* clean Si(001)-(2×1) apart from the reaction site, reaction GeH2* → GeH* + H* (decomposition of an adsorbed fragment; the group's H moves to a surface Si atom that is bonded to its site) bridging neighbouring atoms of two dimers in one row (Si and Si), A = 2.36 nm² per surface cell: r2SCAN+rVV10 zero-point energy correction to the activation energy -0.09 eV